{"formula": "HfO2 (Pca2₁) doped with Ti at 6.25% of the cation sublattice", "case": "(001) film, in-plane biaxial strain -3%, a single quasi-random Hf30Ti2O64 configuration", "xc": "r2SCAN", "remark": "not checked against measurements", "lattice constant a [Å]": 5.085, "b lattice parameter [Å]": 4.861, "c-axis lattice constant [Å]": 5.143}
{"formula": "gas-phase reaction Ir(EtCp)(cod) + H2O → Ir(OH)(cod) + EtCpH", "case": "cod: 1,5-cyclooctadiene", "xc": "transition-state theory on ωB97M-V//PBE0-D3(BJ)", "remark": "not checked against measurements; the saddle lies below the separated products; the barrier from the reactants' complex may be much higher", "common logarithm of the pseudo-unimolecular rate constant in s⁻¹ at 200 °C with the co-reactant at 100 Pa": -14.6, "common logarithm of the pseudo-unimolecular rate constant in s⁻¹ at 300 °C with the co-reactant at 100 Pa": -10.3, "common logarithm of the pseudo-unimolecular rate constant in s⁻¹ at 400 °C with the co-reactant at 100 Pa": -8.3}
{"formula": "MoH(EtCp) adsorbed on Mo(110)", "xc": "optB88-vdW//rev-vdW-DF2", "remark": "the same calculation in rev-vdW-DF2 missed its lab check", "formation energy relative to Mo(s), CH4(g) and H2(g) [eV]": 4.99}
{"formula": "(010)-oriented ZrSi2 surface", "sg": "Cmcm", "case": "outer planes as cut: Si/Si/Zr/Si2 at depths of 0.0/1.6/2.3/4.5 Å, axes: 3.7 × 14.8 × 3.7 Å", "xc": "RPBE//rev-vdW-DF2", "remark": "not checked against measurements", "electron work function [eV]": 5.05, "lab value": "ZrSi2 (Cmcm): work function = 3.8 eV (298 K)"}
{"formula": "RhAl", "sg": "Pm-3m", "case": "free-standing 1.47 nm thick (110) film, 7-monolayer film, J ∥ [1-10], 300 K", "xc": "PBEsol + non-self-consistent spin-orbit coupling on rescaled r²SCAN geometries", "remark": "not checked against measurements", "width-normalized ballistic conductance [G₀/nm]": 6.32, "area-normalized ballistic conductance [×10¹⁵ S/m²]": 0.333, "conductance per unit cross section relative to bulk in the ballistic limit": 0.790, "conductivity relative to bulk at the same constant relaxation time": 0.740}
{"formula": "amorphous InGaZnO4", "case": "Zn atom (bonded to 4 O at 1.87 to 2.11 Å), defect-free, quenched sample 8", "xc": "HSE06 on r²SCAN geometries", "remark": "such values missed their lab check; a learned potential made the glass; the sign means little, as η is near 1", "C_Q(⁶⁷Zn) [MHz]": -25.7}
{"formula": "gaseous Si(tBu)Cl3⁺", "case": "doublet, cation of: (tert-butyl)trichlorosilane", "xc": "ωB97X-D3(BJ)", "Si–C distance (center to ligand) [Å]": 2.205, "Si–Cl distance (center to ligand) [Å]": 1.986, "C-Si-Cl bond angle [°]": 104, "Cl–Si–Cl interatomic angle [°]": 114}
{"formula": "an O vacancy near the interface of amorphous SiO2 on amorphous InGaZnO4", "case": "3.3 Å into the amorphous InGaZnO4 from interface 1, at a site bonded to 1 Ga + 1 In + 2 Zn", "xc": "HSE06", "remark": "one site in one model", "net spin moment, q = +2 [μB]": 0.00, "shortest interatomic distance across the vacant site, Ga-Zn, for charge state q = +2 [Å]": 3.01}
{"formula": "Sc(SH)⁻(g) → Sc(g) + SH⁻(g)", "xc": "ωB97M-V//ωB97X-D3(BJ)", "remark": "not checked against measurements", "dissociation energy D_0 [eV]": 1.95}
{"formula": "Y–Ti co-doped polar o-phase ZrO2 (Pca2_1) with Y on 6.25% and Ti on 3.12% of cation sites, compensated by vacancies on 1.56% of O sites", "case": "cell relaxed to zero stress, single Zr29Y2TiO63 SQS, all units switched together via the tetragonal structure", "xc": "r²SCAN+rVV10", "mean anion travel with respect to the cation sublattice [Å]": 0.527, "path-averaged effective charge of an anion [e]": -1.97}
{"formula": "H/GaN(0001)", "case": "reaction H* + H* → H2(g) (recombinative desorption) at two neighbouring top atoms (In-H and Ga-H), H adatoms at 0.75 per surface atom, 1.05 nm² cell", "xc": "r²SCAN+rVV10", "Bader net atomic charge on the reacting Ga atom, transition state [e]": 1.59, "Bader net atomic charge on the reacting In atom, transition state [e]": 0.80}
{"formula": "a-HfO2 slab with 6.7 surface OH per nm²", "case": "reaction O-H* + Ru(EtCp)2 → O-Ru(EtCp)* + EtCpH (Ru(EtCp)2 = bis(ethylcyclopentadienyl)ruthenium), surface cell area 1.19 nm², p = 10 Pa", "xc": "transition-state theory on ωB97M-V//r²SCAN+rVV10", "remark": "not checked against measurements; one patch of a glass that a learned potential made", "Arrhenius activation energy for desorption of the gaseous product at 250 °C [eV]": 1.03, "log10 of the first-order rate constant for desorption of the gaseous product in s⁻¹ at 250 °C": 8.8}
{"formula": "Ti(CH3CH(CH3)O)N adsorbed on N/Ti-terminated TiN(100)", "xc": "rev-vdW-DF2", "d_C–O of the adsorbed species [Å]": 1.42, "d_Ti–N of the adsorbed species [Å]": 1.81}
{"formula": "Zr5CdPb3", "sg": "P6_3/mcm", "case": "DFT-r2SCAN optimised crystal structure", "xc": "r²SCAN+SOC + Boltzmann transport with a constant mean free path", "remark": "not checked against measurements", "orbital contribution to the transverse MR ratio (3-axis avg., B·λ = 100 T·nm) [%]": 2.7, "orbital contribution to the transverse MR ratio (3-axis avg., B·λ = 1000 T·nm) [%]": 76, "longitudinal orbital MR (three-axis average, field × mean free path = 100 T nm) [%]": 1.5, "longitudinal orbital MR (three-axis average, field × mean free path = 1000 T nm) [%]": 27}
{"formula": "vitreous HfSiO4", "case": "reaction Hf-O + HCl → Hf-Cl + H-O of one molecule with one Hf-O bond, one typical site with d(Hf–O) = 2.11 Å, CN(attacked Hf) = 6 O, CN(leaving O) = 1 Si + 2 Hf, angles at O = 92° and 135° to this bond", "xc": "PBE0-D3(BJ) on r²SCAN+rVV10 geometries", "remark": "the same calculation in r2SCAN+rVV10 missed its lab check on reaction energies; a learned potential made the glass; other bonds change too; the search is unsure in glasses with a metal; the attacked bond doesn't fully break", "ΔrE relative to the infinitely separated molecule and glass, negative if exoergic [eV]": 0.80}
{"formula": "otherwise H-covered Si(001)-2×1, with one Sn atom in the nearest like top site that isn't bonded to the site", "case": "reaction Cl* + H* → HCl(g) (recombinative desorption) at the two atoms of one dimer (Si-Cl and Si-H), 2.36 nm² cell", "xc": "RPBE//r²SCAN+rVV10", "remark": "not checked against measurements", "reaction energy including product desorption [eV]": 2.48}
{"formula": "amorphous SiBCN with 8% H (modelled as Si28B24N54C8H10)", "case": "reaction B-N + H2 → B-H + H-N of one molecule with one B-N bond, at one 1.44 Å bond picked for a low product, with the attacked B bonded to 2 N and 1 C, and the leaving N to 1 H and 2 B at angles of 104° and 114° to the bond", "xc": "r²SCAN+rVV10", "remark": "this method missed its lab check on reaction energies; the glass is a bond-switching model; this glass's gap and easiest reactions may be those of defects", "reaction Gibbs energy at 25 °C and 1 bar partial pressure of each gas [eV]": -1.00, "reaction Gibbs energy at 400 °C and 1 bar partial pressure of each gas [eV]": -0.57, "reaction Gibbs energy at 900 °C and 1 bar partial pressure of each gas [eV]": 0.01}
{"formula": "CH3NH(a) → CH3(a) + NH(a), NiSi(111), Ni/Si termination", "xc": "rev-vdW-DF2", "remark": "not checked against measurements", "ΔE_rxn (species adsorbed separately) [eV]": -0.91}
{"formula": "an extra Ni atom in hydrogenated amorphous silicon carbonitride (SiCN:H) with 39% H", "case": "charge 0, mean over cells' lowest sites", "xc": "r2SCAN", "remark": "not checked against measurements; the glass is a bond-switching model", "dissolution energy relative to bulk Ni [eV]": 1.46, "solution energy relative to an isolated Ni atom [eV]": -3.13}
{"formula": "rearranged OH-terminated amorphous SiO2 with 1.4 OH/nm² replaced by Cl", "case": "reaction OH(surface) + HCl(g) → Cl(surface) + H2O(g), 1.45 nm² slab cell", "xc": "rev-vdW-DF2//r²SCAN+rVV10", "remark": "not checked against measurements; one patch of a glass that a learned potential made", "mean ΔE_rxn from zero up to this coverage [eV]": 0.17, "average ΔE of reaction over the coverage range from 0.7 per nm² to the present coverage [eV]": 0.17}
{"formula": "Ru(chd)(CO)3 adsorbed on Ru(0001) precovered with 7.5 NH per nm²", "case": "1.59 nm² cell, chd: 1,3-cyclohexadiene", "xc": "rev-vdW-DF2", "shortest ruthenium-ruthenium bond from adsorbate to surface [Å]": 2.72, "shortest C-Ru distance (adsorbate C, surface Ru) [Å]": 1.97, "shortest O-Ru distance (adsorbate O, surface Ru) [Å]": 2.21, "longest intra-adsorbate Ru-C bond length [Å]": 2.25, "largest C-C bond length inside the adsorbate [Å]": 1.54, "longest intra-adsorbate C-O bond length [Å]": 1.26}
{"formula": "gaseous AuCl(N2)", "case": "name: chloro(dinitrogen)gold", "xc": "PBE0-D3(BJ)//ωB97X-D3(BJ)", "remark": "not checked against measurements", "first vertical ionization energy [eV]": 10.09, "first adiabatic ionization energy [eV]": 10.09, "EA_v [eV]": 0.31, "adiabatic electron affinity EA_ad (anion fragments into a weakly bound complex) [eV]": 0.90, "vertical photodetachment energy of the anion (loosely associated fragments) [eV]": 2.39}
{"formula": "perovskite-type SrTiO3/LaAlO3 superlattice with (111) interfaces", "case": "P1 phase, stress-free 2/2 cation-layer sequence, a ≤ b ≤ c along the pseudocubic axes", "xc": "LDA", "remark": "not checked against measurements; functionals give different space groups", "a [Å]": 3.799, "b-axis lattice constant [Å]": 3.804, "c lattice parameter [Å]": 3.805, "cell volume divided by the number of formula units [Å^3]": 54.99, "average bond angle at the anions bridging octahedra [°]": 168.9, "maximum lattice angle deviation from 90° [°]": 0.1}
{"formula": "gaseous bis(tert-butyl)tellurium (Te(tBu)2)", "case": "Te atom (bonded to 2 C), isolated molecule", "xc": "r²SCAN ΔSCF on r²SCAN+rVV10 geometries", "remark": "its lab check passed, but lacked some of these elements", "core-level Te 3d5/2 binding-energy shift (relative to Te bonded to 2 C in gaseous TeEt2) [eV]": -0.59, "initial-state part of the Te 3d5/2 shift (relative to Te bonded to 2 C in gaseous TeEt2) [eV]": -0.22, "final-state (screening) part of the Te 3d5/2 shift (relative to Te bonded to 2 C in gaseous TeEt2) [eV]": -0.37}
{"formula": "wz-Al0.75Sc0.25N:Mg,Zr with 2.08% Mg and 2.08% Zr as percentages of all cation sites", "case": "cell and ions relaxed to zero stress, one Al34Sc12ZrMgN48 SQS cell, single ferroelectric domain", "xc": "r²SCAN+rVV10", "remark": "this method missed its lab check", "d33 [pm/V]": 15.6, "d31 [pm/V]": -5.8, "d15 [pm/V]": -2.7, "d33,f piezo coefficient of a clamped thin film (c-axis direction) [pm/V]": 9.37}
{"formula": "amorphous phase of In-Ga-Zn-O with 1:2:1 cation stoichiometry", "case": "In atom (bonded to 5 O at 2.09 to 2.39 Å), quenched structure 2, no defects", "xc": "r2SCAN", "remark": "such values missed their lab check, which had only other elements; a learned potential made the glass", "¹¹⁵In nuclear quadrupole coupling constant (C_Q) [MHz]": -212, "asymmetry parameter of the nuclear quadrupole interaction": 0.54}
{"formula": "the gas-phase ligand exchange TaCl5 + SiH(CH3)3 → TaHCl4 + SiCl(CH3)3", "xc": "PBE0-D3(BJ)//ωB97X-D3(BJ)", "remark": "not checked against measurements", "activation enthalpy at 298 K relative to the separated reactants on the singlet surface [kJ mol⁻¹]": 40.7}
{"formula": "amorphous phase of In-Ga-Zn-O with 2:1:3 cation stoichiometry", "case": "metal with a share of the trapped electrons at an O vacancy holding one H (charge -1; with two electrons trapped on metals)", "xc": "r²SCAN ΔSCF", "remark": "not checked against measurements; a learned potential made the glass; some sites may ionize in a larger cell; some sites include a lasting rearrangement of the glass; most sites are probably less stable than at charge +1", "site-to-site variation (1σ) in the In 3d core-level shift across the 8 sites where the atom in question is In [eV]": 0.17}
{"formula": "ZrCp(NMe2)3 adsorbed on Si(100)-(2×1), with one Cl on each dimer atom", "case": "adsorbed as the whole molecule, 0.85 per square nanometre", "xc": "rev-vdW-DF2//r²SCAN+rVV10", "remark": "not checked against measurements; the gap nearly closes, so it's sensitive to the cell and method", "adsorbate binding energy Eb (more negative = stronger binding) [eV]": -0.57}
{"formula": "the product complex of the gas-phase ligand exchange WCl5 + AlI3 → WCl4I + AlClI2", "case": "doublet", "xc": "ωB97X-D3(BJ)", "interatomic distance R(W-Cl) for the bond cleaved during the reaction [Å]": 2.52, "Mayer bond order for the tungsten–chlorine bond that undergoes cleavage in the reaction": 0.53, "interatomic distance R(Al-I) for the bond cleaved during the reaction [Å]": 5.46, "Mayer bond order for the aluminum–iodine bond that undergoes cleavage in the reaction": 0.00, "separation of the tungsten and iodine atoms between which the reaction forms a bond [Å]": 2.56, "MBO(W–I) for the bond formed during the reaction": 1.33}
{"formula": "a single Ti adatom on bare GaN(10-10)", "xc": "r²SCAN+rVV10", "remark": "this method missed its lab check on barriers; the adatom is metastable, as it's lower once it enters or rearranges the surface; assumes that the spin changes freely along the path", "lowest hopping diffusion barrier [eV]": 0.893, "hopping diffusion barrier along the second easiest direction [eV]": 2.725}
{"formula": "zinc-blende SiGe", "sg": "F-43m", "case": "vacancy of Ge next to a vacancy of Si, an ordered alloy, charge -3, spin 1/2, about C1 symmetry, nucleus: Si with 4 Ge at 2.41 to 2.45 Å, 5.69 Å from the atom with the most spin", "xc": "PBEsol on HSE06 geometries", "remark": "sensitive to the k-mesh; the isotropic part lacks core polarization", "²⁹Si isotropic hyperfine coupling constant [MHz]": -23.7, "b(²⁹Si) (A∥ = a + 2b) [MHz]": -3.79}